With hybrid DFT (HSE06), we obtain for Sn4AlTl3 in Cmmm (remark: doubtful) a density of states within about 0.2 eV of the Fermi level of 0.368 states/eV per atom. With DFT-PBEsol, we obtain for TiNbO4 in I-4m2 (on the lattice of HfNbO4) (remark: doubtful: the cells may be in different spin or electronic states, so their differences needn't come from the stated change) a density of states within about 0.2 eV of the Fermi level of 0.682 states/eV per atom. With r2SCAN+SOC, we obtain for Nb3GaN in Cmcm (+1.6% biaxial strain in the (001) plane) a density of states within about 0.2 eV of the Fermi level of 0.468 states/eV per atom. Calculations on Sc2TiInO6 in R3 (at 4 GPa) with DFT-PBEsol yield a density of states within about 0.2 eV of the Fermi level of 0.411 states/eV per atom, a spin polarisation near the Fermi level of 74.56 % and a largest spin moment on one atom of 0.646 μB. Calculations on V2U in Fd-3m with PBEsol+SOC yield a density of states within about 0.2 eV of the Fermi level of 1.880 states/eV per atom. Calculations on Al2Zr in P6_222 (in the unit cell of ZrSi2) with DFT (r2SCAN) yield a density of states within about 0.2 eV of the Fermi level of 1.176 states/eV per atom, an elastic constant C11 of 9.04 GPa, an elastic constant C12 of 281.7 GPa, an elastic constant C13 of 111.5 GPa, an elastic constant C33 of 296.7 GPa and an elastic constant C44 of -458.2 GPa. Calculations on Hf3Pd2Pb3 in P-62m with HSE03 yield a density of states within about 0.2 eV of the Fermi level of 0.504 states/eV per atom. Calculations on V3GeSi5 in I4mm (in the unit cell of W3GeSi5) with r2SCAN+rVV10 yield a density of states within about 0.2 eV of the Fermi level of 0.414 states/eV per atom. With DFT-PBEsol, we obtain for Sn4CoMn3Y2 in P-4m2 a density of states within about 0.2 eV of the Fermi level of 0.691 states/eV per atom, a spin polarisation near the Fermi level of 1.61 % and a largest spin moment on one atom of 2.868 μB. Calculations on Pt5PdB2 in Immm (in the unit cell of PdNi5B2) with HISS yield a density of states within about 0.2 eV of the Fermi level of 0.280 states/eV per atom. With hybrid DFT (HSE06), we obtain for Sn4CuPd2Ni in C2/m ([001] axis strained by +2.4%, remaining dimensions unchanged) a density of states within about 0.2 eV of the Fermi level of 0.338 states/eV per atom, an energy relative to the unstrained cell of 4.367 meV/atom and a uniaxial stress, positive in tension of 2.938 GPa. Calculations on InLaCa2Si in I4mm (biaxially strained by -1.5% in the (001) plane, cell otherwise fixed) with r2SCAN+rVV10 yield a density of states within about 0.2 eV of the Fermi level of 0.922 states/eV per atom. With AM05, we obtain for Al2Cu2Co in I4/mmm a density of states within about 0.2 eV of the Fermi level of 0.956 states/eV per atom, a spin polarisation near the Fermi level of -60.01 % and a largest spin moment on one atom of 1.467 μB. Calculations on TaHfBa2O6 in P4/mmm with DFT-PBEsol yield a density of states within about 0.2 eV of the Fermi level of 0.226 states/eV per atom, a shear modulus (Hill average) of 97.86 GPa, a Young's modulus (Hill average) of 249.4 GPa, an elastic constant C11 of 308.3 GPa, an elastic constant C12 of 153.4 GPa and an elastic constant C13 of 90.84 GPa. Calculations on Sc3CoGa3Ge2 in P-62m (+0.75% uniaxial strain along [1-100]) with MS-B86bl yield a density of states within about 0.2 eV of the Fermi level of 0.294 states/eV per atom. Calculations on AuPtCu7 in Imm2 (biaxially strained by +2.4% in the (100) plane, cell otherwise fixed) with DFT-PBEsol yield a density of states within about 0.2 eV of the Fermi level of 0.340 states/eV per atom, an energy relative to the unstrained cell of 15.66 meV/atom and a mean in-plane stress, positive in tension of 8.248 GPa. Calculations on Sn2NbTaY2 in P-4m2 with MVS yield a density of states within about 0.2 eV of the Fermi level of 0.931 states/eV per atom. With DFT-PBEsol, we obtain for alpha-Cr2Ti ([111] axis strained by +2.4%, remaining dimensions unchanged) (remark: doubtful: the k-mesh, or the interpolation on it, may be too coarse) a density of states within about 0.2 eV of the Fermi level of 0.558 states/eV per atom. With hybrid DFT (HSE06), we obtain for BiGd2O2 in I4/mmm (biaxially strained by +2% in the (001) plane, cell otherwise fixed) a density of states within about 0.2 eV of the Fermi level of 0.112 states/eV per atom, a spin polarisation near the Fermi level of -1.72 %, a largest spin moment on one atom of 6.939 μB, an energy relative to the unstrained cell of 10.16 meV/atom and a mean in-plane stress, positive in tension of 3.703 GPa. With DFT (r2SCAN), we obtain for CuRuW2 in P4/mmm a density of states within about 0.2 eV of the Fermi level of 0.537 states/eV per atom, a mean Fermi velocity of 5.089 10⁵ m/s, a shear modulus (Hill average) of 109.6 GPa, a Young's modulus (Hill average) of 291.4 GPa, an elastic constant C11 of 360.4 GPa and an elastic constant C12 of 286.4 GPa. With DFT-PBEsol, we obtain for Al2CuMo in P4/mmm ((100) biaxial strain, ε = -1.2%) a density of states within about 0.2 eV of the Fermi level of 0.636 states/eV per atom, a mean Fermi velocity of 3.335 10⁵ m/s, an energy relative to the unstrained cell of 2.755 meV/atom and a mean in-plane stress, positive in tension of -2.709 GPa. Calculations on NaCl-type ScP with DFT (LDA) yield a density of states within about 0.2 eV of the Fermi level of 0.133 states/eV per atom. Calculations on Y4As3Bi in Cmmm (in the unit cell of Y4Sb3Bi) with optB86b-vdW yield a density of states within about 0.2 eV of the Fermi level of 0.114 states/eV per atom. Calculations on AuFe4Ti5 in P4/mmm with LDA+SOC yield a density of states within about 0.2 eV of the Fermi level of 0.515 states/eV per atom. Calculations on Au5Co in Cmmm with MS-PBEl yield a density of states within about 0.2 eV of the Fermi level of 1.217 states/eV per atom, a spin polarisation near the Fermi level of -77.83 % and a largest spin moment on one atom of 2.024 μB. Calculations on bcc Si in Im-3m with AM05 yield a density of states within about 0.2 eV of the Fermi level of 0.443 states/eV per atom and a mean Fermi velocity of 18.56 10⁵ m/s. With r2SCAN+SOC, we obtain for In2PbC in P63/mmc (on the lattice of In2SnC) a density of states within about 0.2 eV of the Fermi level of 0.251 states/eV per atom. Calculations on Sn2NiPd in P4mm with v2-sregTM yield a density of states within about 0.2 eV of the Fermi level of 0.369 states/eV per atom and a mean Fermi velocity of 6.340 10⁵ m/s. Calculations on Pt3Zr in Pm-3m (in the unit cell of LaPt3) with hybrid DFT (HSE06) yield a density of states within about 0.2 eV of the Fermi level of 0.128 states/eV per atom. Calculations on YO2 in Fm-3m with DFT (r2SCAN) yield a density of states within about 0.2 eV of the Fermi level of 1.511 states/eV per atom, a mean Fermi velocity of 2.134 10⁵ m/s and an energy relative to the C2/m structure of 350.7 meV/atom. With optB88-vdW, we obtain for Ni4BGe in P4/mmm a density of states within about 0.2 eV of the Fermi level of 0.444 states/eV per atom. With DFT (r2SCAN), we obtain for Ni4Co5 in I4/mmm (strained +0.75% in shear between [001] and [110]) a density of states within about 0.2 eV of the Fermi level of 0.915 states/eV per atom, a spin polarisation near the Fermi level of -70.78 % and a largest spin moment on one atom of 1.886 μB.